We ran r2SCAN+rVV10 on a C atom (in a molecule with no bond to the surface; bonded to 3 H and C) of intact adsorbed Si(nPr)(OMe)3 on α-cristobalite SiO2(101) with 4.9 single silanols per nm² (coverage 0.61 per nm²) and found that its bond distance R(C–H) is 1.09 Å, its bonded C–C distance is 1.52 Å and its vertical distance above the highest heavy atom of the adsorbate-free surface is 6.2 Å.